Computed values

formula	symmetry	case	functional	remark	result
InGa2PAs2	P3m1	(11-20) surface, 10.3 Å film	PBE0	-	calculated smallest valence-to-conduction band gap at the same k-point 2.289 eV
In3GaN4	R3m	(11-20) facet, t_film = 6.9 Å	PET-OMAD-S (machine-learned potential)	-	surface energy σ 1.38 J m⁻²
IrRh2	P-3m1	Ag-for-Ir substitution (Ag_Ir), biaxially strained by -1.6% in the (0001) plane ({111} in cubic notation), 25% replaced by silver	rSCAN	-	density of states N(E) averaged over approximately E_F ± 0.4 eV 1.286 states/eV per atom
WGe2	I4/mmm	(110) surface, 7.0 Å film	LDA	-	E_vac − E_F 4.67 eV
Ti2NbCN2	P-3m1	(10-10) facet, t_film = 5.3 Å	optB88-vdW	-	density of states N(E) averaged over approximately E_F ± 0.2 eV 0.801 states/eV per atom
KNa4Cl5	C2/m	neutral Cl vacancy (V_Cl) (site 1 of 3), 30-atom supercell	PBE	doubtful: it relaxed to a cell whose proportions differ from the given one's by over 8%	cell spin magnetic moment 0.924 Bohr magnetons; maximum atom-resolved spin moment 0.017 Bohr magnetons
W4Mo	Fmmm	(010) facet, t_film = 6.7 Å	revPBE	doubtful: it includes the strain energy of another functional's geometry	surface energy σ 3.32 J m⁻²
Ga2PAs	Pmc2_1	(110) facet, t_film = 6.9 Å	PBE	-	surface energy σ 0.53 J m⁻²
Sn2SiGeSe4S4	-	free-standing 2D crystal	LDA	-	EA 5.97 eV
Al4PAs2Sb	R3m	-	AM05	-	calculated smallest valence-to-conduction band gap at the same k-point 0.655 eV
Ge3Si3N8	Imm2	Sb-for-Ge substitution (Sb_Ge) (6-fold site), 1 of 6 replaced	PBEsol	-	calculated largest spacing between adjacent energy levels near the Fermi level 1.848 eV; calculated occupied-unoccupied gap 0.000 eV
BiAs7	R3m	-	PBEsol	-	calculated VBM–CBM gap 0.00 eV